Computed values

According to r2SCAN+rVV10 shifted to the HSE06 gap, triclinic C7H9AuN4S2 (#2) has a refractive index n at 30° from [010] (λ = 589 nm) of 1.73, an index of refraction at 589 nm for light polarized 56° from the c-axis of 1.99 and an index of refraction at 589 nm for light polarized 37° from the c-axis of 2.04.

According to r2SCAN+rVV10, orthorhombic Br4NaTe (Cccm, No. 66) has a formation energy of -0.81 eV atom⁻¹.

In experiments on TiO2 (phase not stated), the formation enthalpy is -944.7 kJ/mol, or -3.264 eV/atom (298 K). According to r2SCAN, TiO2 (Pnma) has a formation energy of -3.26 eV atom⁻¹.

At the r2SCAN level, BaCuF<sub>5</sub> (Immm, #71) shows a calculated band gap E<sub>g</sub> of 0.39 eV.